DFT results

Calculations on Zn/Ni(111) (single adatom) with RPBE yield an adatom–Ni bond length (shortest) at the lowest-barrier diffusion transition state of 2.39 Å, a transition-state height above the clean surface's topmost atom, for the lowest-barrier hop of 1.99 Å, a net Bader charge at the saddle point of the lowest-energy hopping path of 0.23 e and an adatom spin moment magnitude (Hirshfeld) at the lowest-barrier hopping saddle point of 0.00 μ_B.